r2SCAN meta-GGA run on LiCa3RuO6 (R-3c) finished: crystallographic density D_x = 4.11 g/cc, energy above the convex hull of competing phases = -31 meV per atom, cohesive energy (E_coh) = 5.35 eV per atom
r2SCAN meta-GGA run on CdSiN2 (Pna2_1) finished: crystallographic density D_x = 5.90 g/cc, energy above the convex hull of competing phases = 17 meV per atom, cohesive energy (E_coh) = 4.56 eV per atom
r2SCAN meta-GGA run on PdPtGe2 (P2_1/m) finished: crystallographic density D_x = 11.37 g/cc, energy above the convex hull of competing phases = -9 meV per atom, cohesive energy (E_coh) = 4.85 eV per atom, D(E_F) = 0.26 per eV per atom
r2SCAN meta-GGA run on black ZnP2 finished: crystallographic density D_x = 3.59 g/cc, energy above the convex hull of competing phases = -121 meV per atom, cohesive energy (E_coh) = 3.08 eV per atom; vs lab value: density = 3.55 g/cm³ (β, monoclinic)
r2SCAN meta-GGA run on Bi4ZnO9 (P2/c) finished: crystallographic density D_x = 8.60 g/cc, energy above the convex hull of competing phases = 64 meV per atom, cohesive energy (E_coh) = 3.67 eV per atom
r2SCAN meta-GGA run on Li4PbO4 (Cmcm) finished: crystallographic density D_x = 5.08 g/cc, energy above the convex hull of competing phases = -13 meV per atom, cohesive energy (E_coh) = 4.02 eV per atom; vs lab value: density = 4.98 g/cm³ (orthorhombic)
r2SCAN meta-GGA run on YBCO-124 (Ba2YCu4O8) finished: crystallographic density D_x = 6.15 g/cc, energy above the convex hull of competing phases = -9 meV per atom, cohesive energy (E_coh) = 5.00 eV per atom, D(E_F) = 0.15 per eV per atom; vs lab value: density = 6.1 g/cm³
r2SCAN meta-GGA run on Hf4C3 (C2/m) finished: crystallographic density D_x = 12.48 g/cc, energy above the convex hull of competing phases = 13 meV per atom, cohesive energy (E_coh) = 7.87 eV per atom, D(E_F) = 0.29 per eV per atom
r2SCAN meta-GGA run on In5Te (Cm) finished: crystallographic density D_x = 6.68 g/cc, energy above the convex hull of competing phases = 68 meV per atom, D(E_F) = 0.38 per eV per atom
r²SCAN+rVV10 run on Ti2Ge (P-62m) finished: crystallographic density D_x = 5.78 g/cc, energy above the convex hull of competing phases = -4 meV per atom, cohesive energy (E_coh) = 5.32 eV per atom, D(E_F) = 0.53 per eV per atom
r2SCAN meta-GGA run on HfZr4O (Cc) finished: crystallographic density D_x = 7.85 g/cc, cohesive energy (E_coh) = 6.31 eV per atom, D(E_F) = 0.504 per eV per atom
r2SCAN meta-GGA run on Mg2GeO4 (Fd-3m), no spin finished: crystallographic density D_x = 4.39 g/cc, cohesive energy (E_coh) = 5.23 eV per atom; vs lab value: Mg2GeO4 (spinel, Fd-3m): density = 4.389 g/cm³ (single crystal, 298 K)